1. Bi1 Sb1 Te3 (R3m): r2SCAN formation energy 0.04 eV per atom
2. TiWO4 (I-4m2): r2SCAN formation energy -2.57 eV per atom
3. Ge1 Ni2 Pd2 Si3 (Pm): TPSS (remark: doubtful: it includes the strain energy of another functional's geometry) formation energy -0.43 eV per atom
4. ordered Cd0.2Zn0.8Se (I-4m2): MACE-MPA-0 (machine-learned potential) formation energy -0.70 eV per atom
5. In2GaAl3Sb6 (indium gallium aluminum antimonide) (Cm): PBE formation energy -0.13 eV per atom
6. ScGaAlN3 (scandium gallium aluminum nitride) (Cmcm): PBE formation energy -0.94 eV per atom
7. Al1 As1 Ga3 P2 Sb1 (Aem2): LDA (remark: doubtful: it includes the strain energy of another functional's geometry) formation energy -0.35 eV per atom
8. Co1 P4 Sc2 Si1 (P-6m2): PET-OMat-S (machine-learned potential) formation energy -0.26 eV per atom
9. Lu2GaAlO6 (lutetium gallium aluminum oxide) (R3): PBEsol formation energy -2.93 eV per atom
10. BaCuInH6 (F-43m): PBEsol formation energy -0.09 eV per atom
11. Sc2BN3 (P4/mmm): PET-MAD-S 1.6 (machine-learned potential) formation energy -0.87 eV per atom
12. RuPtNi4Si6 (ruthenium platinum nickel silicide) (I-42m): PET-OMat-S (machine-learned potential) formation energy -0.28 eV per atom
13. ordered W0.5Mo0.5O3 (P2_1/c): PBE (remark: doubtful: it includes the strain energy of another functional's geometry) formation energy -1.97 eV per atom
14. PbSnNb2O6 (lead tin niobium oxide) (P4/mmm): PW91 (remark: doubtful: it includes the strain energy of another functional's geometry) formation energy -1.99 eV per atom
15. PbBi2ZrO6 (lead bismuth zirconium oxide) (Pmm2): PBEsol formation energy -1.68 eV per atom
16. In4 S1 Se2 Te1 (R3m): LDA formation energy -0.43 eV per atom